{"compound": "orthorhombic In2W3O12", "system": "neutral vacancy on the oxygen sublattice, 8d site (0.14, 0.08, 0.9), O-rich conditions", "method": "DFT (r2SCAN)", "formation energy E_f [eV]": 4.79}
{"compound": "tetragonal YPS4", "space_group": "I4_1/acd", "system": "substitutional cerium on the yttrium site, Wyckoff site 8b, x = 0, y = 0.25, z = 0.12", "method": "r²SCAN with HSE06 band edges", "no. of unpaired electrons for defect charge +1": 0.00, "no. of unpaired electrons for defect charge 0": 1}
{"compound": "Pu3Co", "space_group": "Cmcm", "system": "(021) surface, ending in Pu over PuCo", "method": "DFT (r2SCAN)", "mean in-plane tensile surface stress [N/m]": 1.1}
{"compound": "BaMgAgGe2", "space_group": "I4/mmm", "system": "random mixed crystal", "method": "DFT (r2SCAN)", "average nearest-neighbor distance d(Mg–Ge) [Å]": 2.77, "average nearest-neighbor distance d(Ag–Ge) [Å]": 2.75}
{"compound": "CsSnSe3", "space_group": "P-1", "system": "P on Se's site, site 2i at 0.19 0.62 0.61, in the growth that favours it most", "method": "r²SCAN+rVV10 with HSE06 band edges", "defect formation energy of the +1 charge state for EF at the valence band edge [eV]": 0.55, "defect formation energy of the 0 charge state for EF at the valence band edge [eV]": 1.47, "defect formation energy of the -1 charge state for EF at the valence band edge [eV]": 2.85}
{"compound": "bixbyite Y2O3", "system": "migration of the oxygen vacancy, ion charge: -2, path: the easiest", "method": "HSE06 on a learned potential's paths", "barrier height for migration [eV]": 0.96}
{"compound": "orthorhombic Cu2CdGeSe4", "system": "copper antisite on the germanium site, defect formation energy minimized over growth conditions", "method": "r²SCAN with HSE06 band edges", "remark": "further charges may be stable", "defect formation energy of the +1 charge state for EF at the valence band edge [eV]": 1.87, "defect formation energy of the -2 charge state for EF at the valence band edge [eV]": 2.91, "defect formation energy of the -3 charge state for EF at the valence band edge [eV]": 4.45}
{"compound": "cubic ordered Ga0.75Al0.25P", "space_group": "P-43m", "system": "vacancy on the phosphorus sublattice, defect formation energy minimized over growth conditions", "method": "r²SCAN with HSE06 band edges", "remark": "further charges may be stable", "defect formation energy of the -3 charge state for EF at the valence band edge [eV]": 8.40}
{"compound": "rhombohedral CaSnF6", "space_group": "R-3", "system": "substitutional oxygen on the fluorine site", "method": "r²SCAN with HSE06 band edges", "photoluminescence linewidth at 300 K for recombination of a valence-band hole with the defect in charge state -1 [eV]": 0.78}
{"compound": "ceria (CeO2)", "space_group": "Fm-3m", "system": "interstitial Cr, in the growth that favours it most", "method": "r²SCAN with HSE06 band edges", "remark": "further charges may be stable", "midgap formation energy [eV]": 0.37}
{"compound": "LiCrBr4", "space_group": "P2/m", "method": "r²SCAN+U+rVV10", "computed direct gap Eg^dir [eV]": 1.89}
{"compound": "MgHg2Te3", "space_group": "Cmc21", "system": "(010) surface, ending in MgHg2Te3 over MgHg2Te3", "method": "r²SCAN+rVV10", "Δz of surface Hg (positive away from the slab center) [Å]": -0.70, "Δz of surface Te (positive away from the slab center) [Å]": 0.24, "Δz of surface Mg (positive away from the slab center) [Å]": -0.72}
{"compound": "sinoite (Si2N2O)", "system": "carbon-vacancy pair (C_N–V_N)", "method": "hybrid DFT (HSE06)", "remark": "C_N–v_N(0) can rearrange into a lower defect; C_N–v_N can rearrange into a lower defect", "net spin magnetic moment ms at defect charge 0 [Bohr magnetons]": 0}
{"compound": "tetragonal MgGeN2", "space_group": "I-42d", "system": "substitutional aluminum on the magnesium site", "method": "hybrid DFT (HSE06)", "ε(+1/0) − Ev [eV]": 3.91, "Ec − ε(+1/0) [eV]": 0.05}
{"compound": "orthorhombic Ba2InGaO5", "space_group": "Imma", "system": "substitutional tin on the indium site, defect formation energy minimized over growth conditions", "method": "r²SCAN with HSE06 band edges", "defect formation energy of the +1 charge state for EF at the valence band edge [eV]": -1.92, "defect formation energy of the 0 charge state for EF at the valence band edge [eV]": 0.97, "defect formation energy of the -1 charge state for EF at the valence band edge [eV]": 4.58}
{"compound": "tetragonal Zn3P2S8", "space_group": "P-4n2", "system": "substitutional aluminum on the zinc site, 4h site at (0, 0.5, 0.02)", "method": "r²SCAN with HSE06 band edges", "no. of unpaired electrons for defect charge +1": 0.00, "no. of unpaired electrons for defect charge -1": 0.00, "no. of unpaired electrons for defect charge -2": 1}
{"compound": "orthorhombic TbErAg2Se4", "space_group": "Cmm2", "system": "substitutional zirconium on the erbium site", "method": "r²SCAN with HSE06 band edges", "remark": "further charges may be stable", "zero-phonon line energy E_ZPL for capture of a hole by the defect with charge 0 [eV]": 1.21, "Franck-Condon shift dFC for capture of a hole by a center of charge 0 [eV]": 0.23, "average phonon energy for hole capture in charge state 0 [meV]": 20, "Huang–Rhys factor (lower bound) for hole capture in the 0 charge state": 11.2, "classical barrier ΔEb for non-radiative hole capture in the 0 charge state [eV]": 1.06, "emission peak energy for radiative hole capture in charge state 0 [eV]": 0.98}
{"compound": "rhombohedral Li7NbO6", "space_group": "R3", "system": "(0001) surface plane, terminated by 3 Li, with 3 O and Nb beneath, from the bulk band edges", "method": "DFT (r2SCAN)", "VBM depth below vacuum [eV]": 4.60}
{"compound": "γ-Y2Si2O7", "space_group": "P2_1/c", "system": "substitutional magnesium on the yttrium site", "method": "r²SCAN with HSE06 band edges", "remark": "further charges may be stable", "ε(0/-1) − Ev [eV]": 1.70, "Ec − ε(0/-1) [eV]": 5.03}
{"compound": "tetragonal PdSe", "space_group": "P4_2/mbc", "system": "vacancy on the palladium sublattice, 8h site at (0.23, 0.36, 0), under the most favorable growth conditions for the defect", "method": "r²SCAN with HSE06 band edges", "defect formation energy of the -1 charge state for EF at the valence band edge [eV]": 1.95, "defect formation energy of the -2 charge state for EF at the valence band edge [eV]": 3.06}
{"compound": "tetragonal Y2MnZnC", "space_group": "P4/mmm", "system": "(110) surface plane, terminated by 2 Y, with MnZnC beneath", "method": "DFT (r2SCAN)", "work function φ [eV]": 3.02}
{"compound": "monoclinic AgAuCl4", "space_group": "C2/c", "system": "vacancy on the chlorine sublattice, 8f site, fractional coordinates 0.14, 0.32, 0.65", "method": "hybrid DFT (HSE06)", "remark": "further charges may be stable", "ε(0/-1) − Ev [eV]": 1.66, "Ec − ε(0/-1) [eV]": 0.11}
{"compound": "orthorhombic Y4N2S3", "space_group": "Pnnm", "system": "vacancy on the nitrogen sublattice, defect formation energy minimized over growth conditions", "method": "r²SCAN with HSE06 band edges", "remark": "further charges may be stable", "midgap formation energy [eV]": -0.80}
{"compound": "alpha-CaZn2(PO4)2", "system": "(010) surface plane, O-terminated, with Zn beneath, from the bulk band edges", "method": "hybrid DFT (HSE06)", "E_vac − E_CBM [eV]": 2.45}